Calculated properties

We ran LAK on r2SCAN geometries on a Zn atom (bonded to 5 O; to 4 O without the defect; 2.40 Å from the defect) at interstitial H (charge -1; as a hydroxyl; nearest metals Zn at 2.4 Å, Zn at 2.5 Å, In at 2.6 Å, Zn at 3.0 Å and Ga at 3.4 Å) in amorphous InGaZnO4 (remark: such values missed their lab check; a learned potential made the glass; metals trap two of the electrons, and in HSE06 such forms are almost never as stable as charge +1) and found that its C_Q (e²qQ/h) of ⁶⁷Zn is 23.9 MHz. We ran LAK on r2SCAN geometries on a Zn atom (neighbours O at 1.93, 1.96 and 2.00 Å; H at 1.72 Å; nearest metal Zn at 2.65 Å; 1.72 Å from the defect) at interstitial H (charge -1; as H on metal; nearest metals Zn at 1.7 Å, Zn at 1.9 Å, Zn at 2.3 Å, Zn at 2.6 Å and Zn at 3.1 Å) in non-crystalline In-Zn oxide of metal composition In:Zn = 1:5 (remark: such values missed their lab check; a learned potential made the glass; usually not the lowest form at this charge; the sign means little, as η is near 1) and found that its C_Q (e²qQ/h) of ⁶⁷Zn is -15.2 MHz and its electric field gradient asymmetry parameter is 0.90. We ran r2SCAN on a Zn atom (bonded to 4 O; 3.98 Å from the defect) at interstitial H (charge -1; as H on metal; nearest metals Zn at 1.6 Å, Zn at 1.8 Å, Zn at 1.8 Å, Zn at 2.5 Å and Zn at 3.3 Å) in non-crystalline In-Zn oxide of metal composition In:Zn = 1:3 (remark: such values missed their lab check; a learned potential made the glass; usually not the lowest form at this charge) and found that its C_Q (e²qQ/h) of ⁶⁷Zn is 23.4 MHz and its electric field gradient asymmetry parameter is 0.27. We ran r2SCAN on a Zn atom (bonded to 4 O; 2.57 Å from the defect) at interstitial H (charge +1; as a hydroxyl; nearest metals Zn at 2.5 Å, Zn at 2.6 Å, Zn at 2.6 Å, Zn at 2.9 Å and Zn at 3.0 Å) in amorphous oxide with a metal composition of In:Ga:Zn = 1:1:2 (remark: such values missed their lab check; a learned potential made the glass; includes a lasting rearrangement of the glass) and found that its C_Q (e²qQ/h) of ⁶⁷Zn is 24.0 MHz and its electric field gradient asymmetry parameter is 0.45. We ran LAK on r2SCAN geometries on a Zn atom (bonded to 3 O and 1 H; to 4 O without the defect; 2.20 Å from the defect) at an O vacancy holding two H (charge 0; as two H on metals; the missing O was bonded to 2 In and 2 Zn; nearest metals Zn at 2.0 Å, In at 2.1 Å, In at 2.2 Å, Zn at 2.5 Å and Zn at 3.4 Å) in amorphous In-Ga-Zn oxide (In:Ga:Zn = 2:1:1) (remark: such values missed their lab check; a learned potential made the glass) and found that its C_Q (e²qQ/h) of ⁶⁷Zn is 54.5 MHz. When a Zn atom (bonded to 5 O; to 4 O without the defect; 3.66 Å from the defect) at an O vacancy holding one H (charge -1; as H on metal; the missing O was bonded to 1 Ga and 3 Zn; nearest metals Ga at 1.7 Å, Zn at 2.0 Å, Zn at 2.5 Å, Zn at 2.6 Å and Zn at 3.3 Å) in amorphous oxide with a metal composition of In:Ga:Zn = 1:1:4 is calculated with r2SCAN (remark: such values missed their lab check; a learned potential made the glass; it may ionize in a larger cell; metals trap two of the electrons, and in HSE06 such forms are almost never as stable as charge +1; includes a lasting rearrangement of the glass), the C_Q (e²qQ/h) of ⁶⁷Zn is 16.1 MHz and the electric field gradient asymmetry parameter is 0.81. When a Zn atom (with a share of the trapped electrons; neighbours O at 1.94, 1.98 and 2.00 Å; nearest metal Zn at 2.50 Å; 1.76 Å from the defect) at an O vacancy holding one H (charge -1; as H on metal; the missing O was bonded to 4 Zn; nearest metals Zn at 1.6 Å, Zn at 1.8 Å, Zn at 1.9 Å, Zn at 2.1 Å and Zn at 2.9 Å) in non-crystalline Ga-Zn oxide of metal composition Ga:Zn = 1:2 is calculated with r2SCAN (remark: such values missed their lab check; a learned potential made the glass; it may ionize in a larger cell; metals trap two of the electrons, and in HSE06 such forms are almost never as stable as charge +1), the C_Q (e²qQ/h) of ⁶⁷Zn is 13.1 MHz and the electric field gradient asymmetry parameter is 0.44.